Calculations on an O atom (bonded to 1 In, 1 Ga and 2 Zn; 3.94 Å from the defect) at an O vacancy holding one H (charge -1; as H on metal; the missing O was bonded to 1 In, 2 Ga and 1 Zn; nearest metals Ga at 2.0 Å, Zn at 2.0 Å, Ga at 2.2 Å, In at 2.4 Å and Zn at 3.3 Å) in InGaZnO4 in the amorphous phase with r2SCAN meta-GGA (remark: not checked against measurements; a learned potential made the glass; it may ionize in a larger cell; metals trap two of the electrons, and in HSE06 such forms are almost never as stable as charge +1; without the cell's charged background, about 0.2 eV higher per unit of positive charge; with the core hole its sign may differ) yield a ΔE_B(O 1s, initial state) with respect to the pristine-film O average of -0.81 eV and an initial-state chemical shift of the O 1s XPS binding energy from the same atom's defect-free value of -0.03 eV.

Calculations on an adlayer of TiCp on Si-terminated C54-TiSi2(111) (1.82 nm² cell) with r2SCAN+rVV10//rev-vdW-DF2 (remark: not checked against measurements; may be too high, as it was run without spin) yield a ΔE_f per adsorbate at 3.9 nm^-2 vs. Ti(s), CH4(g), H2(g), mean of 4.29 eV.

With LAK on r2SCAN geometries, we obtain for an O atom (bonded to 3 In; 2.46 Å from the defect) at interstitial H (charge +1; as a hydroxyl; nearest metals In at 2.6 Å, In at 2.6 Å, In at 2.7 Å, In at 3.1 Å and In at 3.3 Å) in In2O3 in the amorphous phase (remark: such values missed their lab check; a learned potential made the glass) a ¹⁷O quadrupolar coupling constant C_Q of 4.27 MHz.

With r2SCAN-D4//ωB97X-D3(BJ), we obtain for the gas-phase conversion of WOF4 to WOClF3 via protonolysis by HCl with release of HF (remark: the same calculation in ωB97M-V missed its lab check on activation energies) an enthalpy barrier at 298 K with respect to the free reactants on the singlet potential energy surface of 35.9 kJ mol⁻¹.

With ωB97M-V//ωB97X-D3(BJ), we obtain for the gas-phase dissociation SbMe⁻ → Sb + CH3⁻ (remark: not checked against measurements) a dissociation energy at 0 K of 3.07 eV.

Calculations on interstitial Ni inside the layer in free-standing monolayer 2H-MoS2 with rev-vdW-DF2 (remark: the same atoms are lower as another defect; such values missed their lab check) yield a charge-state transition level (+/0) referenced to the VBM of 0.07 eV, a charge-state transition level (+/0) under the CBM of 1.66 eV and a (+1/0) charge transition level relative to the vacuum level of -6.09 eV.

Calculations on interstitial H (charge 0; as H on metal; nearest metals Zn at 1.7 Å, Ga at 1.9 Å, Ga at 2.6 Å, Zn at 2.8 Å and Ga at 3.4 Å) in amorphous Ga-Zn-O with Ga:Zn = 2:1 with HSE06 on r2SCAN geometries (remark: not checked against measurements; a learned potential made the glass; the structure isn't a minimum in HSE06; this form is never the stable one in HSE06) yield an RMS field spread σ_B of the whole In, Ga and H EPR hyperfine pattern about its center of gravity of 18.7 mT, a square root of the second central moment of the full EPR spectrum due to In, Ga and H hyperfine interactions without the nucleus contributing most of 6.1 mT and an unpaired-spin participation ratio relative to the cell size (about 170 atoms) of 0.036.

Calculations on rock salt GaN (at the equilibrium lattice parameters) with r2SCAN+rVV10 yield an average Bader charge per Ga atom of 1.77 e and an average Bader charge per N atom of -1.77 e.